{"compound": "Na₃SbTe₄", "space_group": "Cmmm", "method": "r²SCAN", "ΔEf [eV atom⁻¹]": -0.6}
{"compound": "HfPt₂SSe₅", "space_group": "P3m1", "method": "LDA", "remark": "doubtful: it includes the strain energy of another functional's geometry", "ΔEf [eV atom⁻¹]": -0.7}
{"compound": "BaYFe₂O₅", "space_group": "P4/mmm", "method": "r²SCAN", "remark": "doubtful", "ΔEf [eV atom⁻¹]": -2.6}
{"compound": "CsRbMgFeH6", "space_group": "P3m1", "method": "GGA-PBEsol", "ΔEf [eV atom⁻¹]": -0.3}
{"compound": "Na₈SF₆", "space_group": "R-3", "method": "r²SCAN", "ΔEf [eV atom⁻¹]": -2.5}
{"compound": "Fe₄Co₂PtNi₃", "space_group": "Amm2", "method": "GGA-PBEsol", "ΔEf [eV atom⁻¹]": -0.1}
{"compound": "Cd5S4Te", "space_group": "I-4", "method": "LDA", "ΔEf [eV atom⁻¹]": -0.6}
{"compound": "MnFe11Pt4Pd2Ni2", "space_group": "I4mm", "method": "PET-OMat-S (machine-learned potential)", "ΔEf [eV atom⁻¹]": -0.1}